Calculated properties

compound	space group	functional	electron band mass [m_0]
C13H15NOS2	P21	r2SCAN+rVV10	34.00
monoclinic C₈H₂₂I₄N₂Pb	P2₁/c	r2SCAN+rVV10	0.46
monoclinic Ag₆Au₂SSe₃	C2	DFT (r2SCAN)	0.22
rhombohedral Br₈HgK₃Rb₃	R-3m	r2SCAN+rVV10	0.77
AgCuInGaTe4	I-4	r2SCAN+rVV10	0.08
kröhnkite-type Na₂Cd(SeO₄)₂·2H₂O	-	DFT (r2SCAN)	0.49
orthorhombic LiLuMnO₃	Cmcm	r2SCAN+U	0.50
orthorhombic C₈H₆O₅Zn	Pca2₁	r2SCAN+rVV10	4.40
cubic Co₃CrSe₄	P-43m	DFT (r2SCAN)	4.30
tetragonal Cr₄F₁₂W	I4/mmm	r2SCAN+U	1.40
RbMoO(PO4)Cl	P4/nmm	r2SCAN+U	10.00
tetragonal CaLaMo₂O₈	I-4	r2SCAN+U	4.20